GaP [F-43m, cubic], Ni substituting for Ga at the P core of a 30° Shockley partial, Burgers vector 1/6⟨112⟩, line along ⟨110⟩, glide plane (111), core structure: glide set, with its core atoms paired along the line, one defect per 15.4 Å of line / DFT (r2SCAN) / distance from Ni to its nearest atom (in the bulk, charge -1) 2.27 Å / Löwdin charge of Ni (in the bulk, charge -1) 0.83 e / Hirshfeld moment of Ni (in the bulk, charge -1) 1.23 μB
Pt [Fm-3m], Ni on Pt's site at the 1/2⟨110⟩ 60° dislocation, Burgers vector 1/2⟨110⟩, line along ⟨110⟩, glide plane (111), one defect per 8.3 Å of line / DFT-PBEsol / distance from Ni to its nearest atom (at the core) 2.52 Å / Löwdin charge of Ni (at the core) 0.36 e / distance of its best site from the core's centre 0.5 Å / excess Voronoi volume of its best site in the clean core -1.1 %